Computed values

- R-stacked 2L-WSe2 halfway along the sliding coordinate connecting the AbA BcB and AbA CaC states, at -1% biaxial strain, sites lettered from the bottom, anions in capitals: LDA (remark: not checked against measurements) ΔE relative to AbA BcB stacking 17.64 meV per unit cell, perpendicular distance between facing atomic planes of neighbouring layers 3.240 Å